DFT results

| formula | symmetry | case | measured | method | remark | E_vac − E_F [eV] |
|---|---|---|---|---|---|---|
| LiZn | - | (001) film, about 7 Å thick, with Cd for the outermost Li | - | WC | - | 3.9 |
| heazlewoodite (Ni₃S₂) | - | (0001)-oriented surface, 9.3 Å thick film | - | PBE | - | 5.2 |
| C54 TiGe₂ | Fddd | (100)-oriented surface, 6.3 Å thick film | - | PBE | - | 4.0 |
| LaIrGe3 | I4mm | (100) surface, 8.9 Å film | - | r2SCAN | - | 4.2 |
| Ag | - | (0001) film, ca. 7 Å thick, outermost silver exchanged for gold | - | r²SCAN+SOC | - | 4.9 |
| HfVS₄ | P2/m | sheet, 2L | - | PBE+D3(BJ) | - | 5.9 |
| PtNiGe₂ | P2₁/m | (010)-oriented surface, 3.6 Å thick film | - | PBE+rVV10L | - | 4.9 |
| RuCuAl₄ | I422 | (100)-oriented surface, 12.0 Å thick film | - | vdW-DF-cx | - | 4.3 |
| BiNbSe₄ | - | sheet | - | PBE | - | 5.5 |
| TiNbN2 | P-6m2 | (11-20) surface, 8.8 Å film | - | PBE | doubtful: the run may have ended in a false, metastable or unconverged electronic or spin state | 4.0 |
| Co | Fm3̄m | (111)-oriented surface, 6.1 Å thick film | Co (fcc, Fm-3m): work function = 5 eV | PBE | - | 5.0 |
| AuSn₄ | - | (001) film, ca. 10 Å thick, outermost tin exchanged for bismuth | - | PW91 | - | 3.9 |
| ZrGeSb | P4/nmm | (100)-oriented surface, 9.5 Å thick film | - | PBEsol | - | 4.1 |
| BiSb₃Se₂Te₄ | - | germanium replacing antimony (site 2 of 3) in a sheet, 1/6 substitution | - | PBEsol | - | 5.1 |
| gamma′-Ni3Al | Pm-3m | (111) surface, 6.1 Å film | - | optB88-vdW | - | 4.7 |
| TiGe | P63/mmc | (0001) surface, 15.2 Å film | - | PBE | - | 4.6 |
| CoPdGe₂ | Pmn2₁ | (100)-oriented surface, 10.2 Å thick film | - | PBE | - | 4.5 |
| Ni₃Ga₂Sb₂ | C2/m | (001)-oriented surface, 15.4 Å thick film | - | PBE | - | 4.1 |
| α-TiCl₃ | R3̄ | sheet, number of layers: 1 | - | LDA | - | 5.3 |
| Ti₂CN | Pmmn | (010)-oriented surface, 8.5 Å thick film | - | PBEsol | - | 3.5 |
| Ni₂GeSi | P2₁/m | (010)-oriented surface, 8.4 Å thick film | - | PBEsol | - | 4.7 |
| LuNi₂B₂C | I4/mmm | (100)-oriented surface, 6.9 Å thick film | - | r2SCAN | - | 4.3 |
| TiIrSi₂ | Pmc2₁ | (010)-oriented surface, 9.3 Å thick film | - | r2SCAN | - | 4.8 |
| MoCo₂B₄ | Immm | (001)-oriented surface, 12.3 Å thick film | - | LDA | - | 5.4 |